Simulation summary

Within r2SCAN+U, GaVO$_3$ (P6$_3$/mmc, no. 194) is found to have a ρ of 5.40 g/cm3 and a ΔE vs. competing phases of 63 meV atom⁻¹.